Calculations on PbSn2SSe2 (space group P-3m1) (-3.6% biaxial strain in the (11-20) plane) with DFT (PBEsol) yield a strain normal to the (11-20) plane of 2.899 %.
With DFT (r2SCAN), we obtain for GeSSe (space group Pc, no. 7) an electron effective mass of 0.50 m_e.